{"formula": "IrCp adsorbed on Ir(211)", "xc": "rev-vdW-DF2", "shortest bond from adsorbate Ir to surface Ir [angstrom]": 2.58, "closest C(ads)–Ir(surf) contact [angstrom]": 2.15, "maximum Ir-C bond length within the adsorbate [angstrom]": 2.22, "d_max(C-C) within the adsorbate [angstrom]": 1.49}